First-principles data

## MgAgSb (I-4c2)
r2SCAN+rVV10 results
crystallographic density D_x: 6.36 g/cm³
energy relative to competing phases: 18 meV per atom
E_coh per atom: 2.85 eV atom⁻¹